First-principles data

Within DFT (PBEsol), the (11-20) surface of Al2BPAs2 (space group P3m1) (7.5 Å film) is found to have an electron affinity (EA) of 4.48 eV. Within AM05, Co2AgCu2 intermetallic (space group No. 156) (remark: doubtful: it includes the strain energy of another functional's geometry) is found to have a ΔE_f of 0.18 eV per atom. Ge2Si3C5 (space group No. 44) was studied in HSE06 hybrid DFT, where its density of states within about 0.2 eV of the Fermi energy equals 0.097 states/eV per atom. Within PBEsol+D3(BJ), InSiTe3 (space group P-31m) is found to have a calculated ε(lowest unoccupied) − ε(highest occupied) of 0.160 eV. Within DFT (PBEsol), Sc4InBiN2 (space group P-6m2) is found to have a lowest ω_opt(Γ) (< 0 if imaginary) of 47.57 cm⁻¹. Within HSE06 hybrid DFT, Cd3B2O6 (space group No. 2) is found to have a calculated largest E_g near the Fermi energy of 3.348 eV and a calculated ε(lowest unoccupied) − ε(highest occupied) of 3.348 eV. Within r2SCAN meta-GGA, MgTiTa intermetallic (space group No. 129) is found to have an a-axis lattice constant of 3.285 angstrom and a unit cell dimension c of 10.69 angstrom. Within r2SCAN meta-GGA, the CdHg2SeO6 (001) surface (space group No. 2) (d_slab = 13.9 Å) is found to have a surface energy of 0.31 J/m². Within r2SCAN meta-GGA, a (110)-oriented film of MgNbCo2 intermetallic (~11 Å thick) is found to have a density of states within about 0.2 eV of the Fermi energy of 0.622 states/eV per atom, a near-E_F spin polarization of 25.38 % and a max. atomic spin moment m_s of 1.313 μ_B. Br on the Se site (site 1 of 2) in Pb7S2Se3Te2 (space group No. 2) (substitution level 1/6) was studied in DFT (PBEsol), where its substitution energy equals -0.10 eV. A (010) slab of bismuth gallium selenide BiGaSe3 (space group No. 11) (d_slab = 7.8 Å) was studied in DFT-LDA (remark: doubtful: the cells may differ in a second way, such as a distortion that only some of them made, so their differences needn't come from the stated change), where its electron affinity (EA) equals 4.20 eV. A neutral P vacancy in Rb3LuP2O8 (space group P-3m1) (42-atom cell) was studied in r²SCAN+D4, where its net spin magnetic moment per cell equals 1 μ_B and its max. atomic spin moment m_s equals 0.464 μ_B. Within DFT (PBEsol), Sr on the La site (site 1 of 2) in La4MnOSe6 (space group No. 186) (substitution level 1/8) is found to have a net spin magnetic moment per cell of 9.002 μ_B and a max. atomic spin moment m_s of 4.068 μ_B. A sheet of 14H-PbI2 (space group P3m1) (2 layers) was studied in HISS, where its electron affinity (EA) equals 3.71 eV. FeGa5 intermetallic (space group No. 140) was studied in r2SCAN meta-GGA, where its a-axis lattice constant equals 6.331 angstrom and its unit cell dimension c equals 9.557 angstrom. W on the Ti site in TiNb2Ga4 intermetallic (space group No. 139) (substitution level 1/4) was studied in DFT (PBEsol), where its substitution energy equals 2.51 eV.